First-principles data

According to PET-MAD scaled to r2SCAN, in a cluster expansion on structures that the potential relaxed and DFT didn't, Tc3Pt (P6_3/mmc, no. 194) has a DFT-scaled disordering temperature from a machine-learning potential's cluster expansion of 3270 K, a temperature at which the structure becomes fully disordered in a machine-learning potential's cluster expansion, rescaled to DFT of 3350 K, a fractional antisite occupancy at 1000 K from a cluster expansion fitted to a machine-learning interatomic potential and scaled to DFT of 0.0 % and an E_ord (MLIP-CE, scaled to DFT) of 160 meV atom⁻¹.
According to PET-MAD scaled to r2SCAN, in a cluster expansion on structures that the potential relaxed and DFT didn't, chalcopyrite MgSnAs2 (pair: Mg Sn) has a DFT-scaled disordering temperature from a machine-learning potential's cluster expansion of 1450 K, a temperature at which the structure becomes fully disordered in a machine-learning potential's cluster expansion, rescaled to DFT of 1490 K, a fractional antisite occupancy at 1000 K from a cluster expansion fitted to a machine-learning interatomic potential and scaled to DFT of 0.0 % and an E_ord (MLIP-CE, scaled to DFT) of 84 meV atom⁻¹.